Computed values

clean Ru(0001), reaction [C7H5O]* + Ru(tmm)(CO)3 → [C7H5O]Ru(tmm)(CO)2* + CO (Ru(tmm)(CO)3 = tricarbonyl(trimethylenemethane)ruthenium) at a full inhibitor layer of benzaldehyde (bound by benzaldehyde → C7H5O* + ½ H2; 2.5 per nm²), less one molecule per cell,, in-plane cell area 1.57 nm², pressure of the gas 10 Pa by transition-state theory on rev-vdW-DF2//r2SCAN+rVV10 (remark: not checked against measurements; with estimated vibrations) → base-10 logarithm of the unimolecular rate constant from the adsorbed state in s⁻¹ at 250 °C -3.5
As substituting for one W atom at a depth of 4.4 Å in W(110) by RPBE on rescaled rev-vdW-DF2 geometries (remark: the same calculation in rev-vdW-DF2 missed its lab check on pure metals) → substitution energy E_sub with AsH3 gas minus 3/2 H2 as the As reservoir and solid W as the W reservoir 1.36 eV
surface reaction N2H4(ads) + Br(ads) → NH2NH(ads) + HBr(ads) on Mo(110) bearing 3.6 preadsorbed Br per nm², slab cell with a surface area of 1.12 nm² by rev-vdW-DF2 (remark: not checked against measurements) → ΔrE for separately adsorbed species 1.31 eV
elementary step RhCl(CO)2* → RhCl(CO)* + CO* on Rh(111) at an H precoverage of 11.9 nm⁻², slab cell with a surface area of 1.01 nm² by harmonic transition-state theory on RPBE//rev-vdW-DF2 (remark: may be too fast, as any rise to the separated fragments isn't counted) → log10 of the forward rate constant in s⁻¹ at 200 °C 10.3, log10 of the forward rate constant in s⁻¹ at 300 °C 10.8, log10 of the forward rate constant in s⁻¹ at 400 °C 11.1, base-10 logarithm of the reaction probability per incident gas molecule at 300 °C, if not blocked by the layer 0.0
TiSi2 (Cmcm), at stoichiometry by PBEsol + transition-state theory with r2SCAN vibrations (remark: the same calculation in r2SCAN missed its lab check on diffusion in compounds; leaves out a mechanism that could be faster; a lower path may exist) → local Arrhenius slope −kB ∂ln D/∂(1/T) at 300 °C for net-transport, non-tracer D of whole formula units along a 4.37 eV, log10[Df.u. (cm² s⁻¹)] for net mass transport, not tracer diffusion, at 100 °C, ∥ a -57.9, log10[Df.u. (cm² s⁻¹)] for net mass transport, not tracer diffusion, at 300 °C, ∥ a -37.3, log10[Df.u. (cm² s⁻¹)] for net mass transport, not tracer diffusion, at 400 °C, ∥ a -31.6
O (interstitial) at the CoSi2(111)∥Ti(0001) coincidence interface (CoSi2 termination: Si), area per solute 0.86 nm², surface cell ratio 7:12, relative rotation 10.9°, residual Ti strain -2.2% / -2.2% by RPBE (remark: not checked against measurements; an idealized interface, with no sites tried inside the Ti; the partner has distorted; the interface was relaxed in a higher electronic state) → energy of the solute at its most stable segregation site minus that at an interstitial site in bulk CoSi2 -4.43 eV
amorphous In-Ga-Zn oxide (In:Ga:Zn = 1:2:1), In atom (bonded to 5 O; to 6 O without the defect; 3.68 Å from the defect) at an O vacancy holding one H (charge -1; as H on metal; the missing O was bonded to 3 In and 1 Ga; nearest metals Ga at 2.3 Å, In at 2.3 Å, In at 2.4 Å, In at 2.5 Å and Zn at 3.1 Å) by LAK on r2SCAN geometries (remark: such values missed their lab check, which had only other elements; a learned potential made the glass; it may ionize in a larger cell; metals trap two of the electrons, and in HSE06 such forms are almost never as stable as charge +1; includes a lasting rearrangement of the glass) → ¹¹⁵In NMR quadrupolar coupling parameter C_Q -180 MHz
gas-phase dissociative ionization e⁻ + SnH2Et → SnH2⁺ (as loosely held pieces) + C2H5 + 2 e⁻ by ωB97M-V//ωB97X-D3(BJ) (remark: not checked against measurements) → reaction threshold energy from thermochemistry at 0 K 9.26 eV
gas-phase reaction [InMe2Br]2 → 2 InMe2Br by CCSD(T)//PBE0-D3(BJ) → ΔH_diss(298 K) 127.8 kJ mol⁻¹
B2 RuSi by HSE06 (remark: not checked against measurements) → Sharvin conductance per unit area through the (001) plane 0.436 ×10¹⁵ S/m², Sharvin conductance per unit area through the (110) plane 0.437 ×10¹⁵ S/m², Sharvin conductance per unit area through the (111) plane 0.441 ×10¹⁵ S/m², mean ballistic G/A, averaged over all planes 0.437 ×10¹⁵ S/m²
the gas-phase dissociative ionization e⁻ + Si(O)MeCl → SiOCl⁺ + CH3 + 2 e⁻ by ωB97M-V//ωB97X-D3(BJ) (remark: not checked against measurements) → reaction threshold energy from thermochemistry at 0 K 12.97 eV
amorphous In-Zn oxide (In:Zn = 1:1), In atom (bonded to 6 O; 2.70 Å from the defect) at an O vacancy (charge +2; the missing O was bonded to 2 In and 2 Zn; nearest metals Zn at 2.3 Å, In at 2.5 Å, In at 2.7 Å, Zn at 3.1 Å and Zn at 3.2 Å) by HSE06 on r2SCAN geometries (remark: such values missed their lab check, which had only other elements; a learned potential made the glass) → ¹¹⁵In NMR quadrupolar coupling parameter C_Q 245 MHz